* InGaZnO4 in the amorphous phase, O atom (bonded to 2 In and 2 Zn; 2.73 Å from the defect) at interstitial H (charge -1; as H on metal; nearest metals Zn at 1.7 Å, Zn at 1.7 Å, Ga at 2.2 Å, In at 2.8 Å and In at 3.0 Å): r2SCAN meta-GGA (remark: not checked against measurements; a learned potential made the glass; usually not the lowest form at this charge; without the cell's charged background, about 0.2 eV higher per unit of positive charge; with the core hole its sign may differ) initial-state oxygen 1s core-electron binding energy minus its mean value in the film without defects -0.05 eV, initial-state O 1s core-level binding energy shift relative to the same atom in the defect-free structure -0.30 eV